DFT results

r²SCAN predicts that Sr₆Ca₂ScO₉ in P3̄1m has an E_f of -3.00 eV atom⁻¹.